Calculated properties

LDA gives Zn4WO7 [F-43m] (+1% biaxial strain in the (111) plane) an average volume per atom of 12.5 Å^3/atom.